| Crystal | Case | Theory | Remark | EA (vertical) [eV] |
|---|---|---|---|---|
| gaseous Zr(CH2Ph)Cl3 | name: (benzyl)trichlorozirconium | B2GP-PLYP-D3(BJ)//ωB97X-D3(BJ) | not checked against measurements; an electronic state is unsure | 0.61 |